Calculated properties

cubic Cs3SbSe3 (space group P2_13) by r²SCAN+rVV10 -> Sb–Se nearest-neighbor distance 2.57 Å, Cs–Se nearest-neighbor distance 3.53 Å
tetragonal silver magnesium titanium selenide (Ag2MgTiSe4) (space group I-4) by r²SCAN+rVV10 -> Ti–Se nearest-neighbor distance 2.40 Å, Mg–Se nearest-neighbor distance 2.56 Å, Ag–Se nearest-neighbor distance 2.63 Å
orthorhombic NbCrNi intermetallic (space group Amm2) by r²SCAN -> nearest-neighbour Cr–Cr distance 2.36 Å, nearest-neighbour Ni–Ni distance 2.36 Å, Cr–Ni nearest-neighbor distance 2.40 Å, Nb–Ni nearest-neighbor distance 2.82 Å, Nb–Cr nearest-neighbor distance 2.83 Å
monoclinic rubidium thallium vanadium oxide (RbTlV2O6) (space group C2/c) by r²SCAN -> V–O nearest-neighbor distance 1.63 Å, Rb–O nearest-neighbor distance 2.78 Å, Tl–O nearest-neighbor distance 2.80 Å
trigonal Ba6PdCu intermetallic (space group P-31c) by r²SCAN -> Ba–Pd nearest-neighbor distance 3.19 Å, Ba–Cu nearest-neighbor distance 3.27 Å
orthorhombic scandium tin germanide (Sc5Sn2Ge2) (space group Cmce) by r²SCAN -> Sc–Ge nearest-neighbor distance 2.74 Å, Sc–Sn nearest-neighbor distance 2.92 Å
orthorhombic FeCoIr4 intermetallic (space group Cmc2_1) by r²SCAN -> Co–Ir nearest-neighbor distance 2.59 Å, Fe–Ir nearest-neighbor distance 2.59 Å, nearest-neighbour Ir–Ir distance 2.64 Å
InSnSbSe (space group R3m) by r²SCAN+rVV10 -> In–Se nearest-neighbor distance 2.69 Å, Sn–Se nearest-neighbor distance 2.83 Å, In–Sb nearest-neighbor distance 2.90 Å
monoclinic potassium barium mercury fluoride (K2BaHgF6) (space group P2_1/c) by r²SCAN -> Hg–F nearest-neighbor distance 2.29 Å, Ba–F nearest-neighbor distance 2.55 Å, K–F nearest-neighbor distance 2.64 Å
orthorhombic Ti5Pt6Al intermetallic (space group Cmmm) by r²SCAN -> Pt–Al nearest-neighbor distance 2.73 Å, Ti–Pt nearest-neighbor distance 2.75 Å
trigonal potassium lithium technetium bromide (KLiTcBr6) (space group P-31c) by r²SCAN+rVV10 -> Tc–Br nearest-neighbor distance 2.52 Å, Li–Br nearest-neighbor distance 2.69 Å, K–Br nearest-neighbor distance 3.20 Å
orthorhombic Na3SrEu2Bi3 intermetallic (space group Amm2) by r²SCAN+rVV10 -> Na–Bi nearest-neighbor distance 3.13 Å, Eu–Bi nearest-neighbor distance 3.43 Å, Sr–Bi nearest-neighbor distance 3.50 Å
orthorhombic C14H18Br4GeN2 (space group Cmce) by r²SCAN+rVV10 -> H–C nearest-neighbor distance 1.08 Å, N–C nearest-neighbor distance 1.34 Å, nearest-neighbour C–C distance 1.38 Å, N–Ge nearest-neighbor distance 2.10 Å, Ge–Br nearest-neighbor distance 2.46 Å
hexagonal AcRh3Sn2 intermetallic (space group P6/mmm) by r²SCAN -> Rh–Sn nearest-neighbor distance 2.65 Å, Ac–Sn nearest-neighbor distance 3.43 Å
orthorhombic Ba8RhAu2Ga intermetallic (space group Cmmm) by r²SCAN -> Ba–Rh nearest-neighbor distance 3.04 Å, Ba–Au nearest-neighbor distance 3.30 Å, Ba–Ga nearest-neighbor distance 3.31 Å
triclinic MgMnV(PO4)2F2 (space group P1) by r²SCAN+U -> P–O nearest-neighbor distance 1.49 Å, V–O nearest-neighbor distance 1.78 Å, V–F nearest-neighbor distance 1.85 Å, Mg–F nearest-neighbor distance 1.94 Å, Mn–O nearest-neighbor distance 2.00 Å
cubic manganese cobalt hydride (MnCo3H4) (space group Pm-3m) by r²SCAN -> Co–H nearest-neighbor distance 1.87 Å, Mn–H nearest-neighbor distance 1.87 Å
C4H4BrKN2O3 (space group P21/c) by r²SCAN+rVV10 -> N–H nearest-neighbor distance 1.03 Å, C–H nearest-neighbor distance 1.09 Å, C–O nearest-neighbor distance 1.22 Å, H–Br nearest-neighbor distance 2.24 Å, K–O nearest-neighbor distance 2.69 Å
tetragonal Li2Ti2RhIrGa2 (space group P-4m2) by r²SCAN -> Li–Ga nearest-neighbor distance 2.62 Å, Li–Ti nearest-neighbor distance 2.62 Å, Rh–Ga nearest-neighbor distance 2.62 Å, Ti–Ir nearest-neighbor distance 2.62 Å
monoclinic Hf2Ni6Pt intermetallic (space group C2/m) by r²SCAN -> nearest-neighbour Ni–Ni distance 2.30 Å, Ni–Pt nearest-neighbor distance 2.43 Å, Hf–Ni nearest-neighbor distance 2.70 Å
tetragonal francium silver chloride (Fr2AgCl5) (space group I4mm) by r²SCAN+rVV10 -> Ag–Cl nearest-neighbor distance 2.35 Å, Fr–Cl nearest-neighbor distance 3.60 Å
Ca2MgPd2 (space group C2/c) by r²SCAN -> Mg–Pd nearest-neighbor distance 2.64 Å, Ca–Pd nearest-neighbor distance 3.08 Å
Li2CaSnS4 (space group I-42m) by r²SCAN -> Sn–S nearest-neighbor distance 2.39 Å, Li–S nearest-neighbor distance 2.43 Å, Ca–S nearest-neighbor distance 2.91 Å
hexagonal strontium niobium oxide (SrNb2O6) (space group P6_3/mcm) by r²SCAN -> Nb–O nearest-neighbor distance 1.99 Å, Sr–O nearest-neighbor distance 2.56 Å
orthorhombic Pb6O(BO3)3F (space group Pbcm) by r²SCAN -> B–O nearest-neighbor distance 1.36 Å, Pb–O nearest-neighbor distance 2.25 Å, Pb–F nearest-neighbor distance 2.39 Å
Li2PbTcCl8 (space group P-1) by r²SCAN+rVV10 -> Li–Cl nearest-neighbor distance 2.34 Å, Tc–Cl nearest-neighbor distance 2.34 Å, Pb–Cl nearest-neighbor distance 2.83 Å
CaSnN2 (space group I-42d) by r²SCAN -> Sn–N nearest-neighbor distance 2.07 Å, Ca–N nearest-neighbor distance 2.40 Å
Ca8Pt2Sn (space group C2/m) by r²SCAN -> Ca–Pt nearest-neighbor distance 2.95 Å, Ca–Sn nearest-neighbor distance 3.29 Å
tetragonal ZrPt6Zn intermetallic (space group P4/mmm) by r²SCAN -> nearest-neighbour Pt–Pt distance 2.76 Å, Pt–Zn nearest-neighbor distance 2.76 Å, Zr–Pt nearest-neighbor distance 2.82 Å
Na3Tl2InI6 (space group C2/m) by r²SCAN+rVV10 -> Na–I nearest-neighbor distance 3.22 Å, In–I nearest-neighbor distance 3.46 Å, Tl–I nearest-neighbor distance 3.47 Å
rhombohedral sodium plutonium fluoride (NaPu2F7) (space group R-3m) by r²SCAN+U -> Pu–F nearest-neighbor distance 2.21 Å, Na–F nearest-neighbor distance 2.50 Å
double perovskite La2CuIrO6 (space group P-1) by r²SCAN+U -> Cu–O nearest-neighbor distance 1.97 Å, Ir–O nearest-neighbor distance 1.99 Å, La–O nearest-neighbor distance 2.41 Å